Simulation summary

(0 0 1)-oriented Zr2As surface in P4/nmm, no. 129 by r2SCAN+rVV10 -> surface energy σ 1.95 J/m2
(3 3 1)-oriented MgZrCo4 surface in F-43m, no. 216 by r²SCAN -> surface energy σ 2.16 J/m2
(4-3-11)-oriented Ba3In(BO3)3 surface in R-3, no. 148 by r²SCAN (remark: may be polar) -> surface energy σ 0.99 J/m2
(1 1 1)-oriented Fr2SrF4 surface in Pbam, no. 55 by r2SCAN+rVV10 -> surface energy σ 0.32 J/m2
(0 0 1)-oriented K2CeHgF8 surface in P4/n, no. 85 by r²SCAN (remark: may be polar) -> surface energy σ 1.29 J/m2
(1 0 0)-oriented Mg16ReSb7N24 surface in Pm, no. 6 by r²SCAN -> surface energy σ 1.41 J/m2
(1 0 0)-oriented Nd7ThRu8O24 surface in Pm, no. 6 by r²SCAN -> surface energy σ 1.67 J/m2
TaOBr3 in C2/m, (100) surface by r2SCAN+rVV10 -> surface energy σ 0.15 J/m2
(0 0 1)-oriented Ag31CuS16 surface in Amm2, no. 38, another cut by r²SCAN -> surface energy σ 0.28 J/m2
YTi7N8 in Fm-3m, (100) surface by r²SCAN -> surface energy σ 1.26 J/m2
(0 1 0)-oriented La2NiZn2 surface in Cmcm, no. 63, no spin by PBEsol -> surface energy σ 0.58 J/m2
(1 0 1)-oriented LiMgMnIn13GaAs16 surface in C2, no. 5 by r2SCAN+rVV10 -> surface energy σ 0.71 J/m2
(1 0 1)-oriented GeAs surface in I4mm, no. 107 by r²SCAN -> surface energy σ 0.34 J/m2
(10-11)-oriented Ca6RhCu3Zn2As6 surface in P-62m, no. 189 by r²SCAN -> surface energy σ 0.92 J/m2
(1 0 7)-oriented Zr5Ag2H8 surface in I4/mmm, no. 139 by PBEsol -> surface energy σ 1.57 J/m2
(1 1 0)-oriented MnAuHg surface in P4/nmm, no. 129 by r²SCAN -> surface energy σ 0.71 J/m2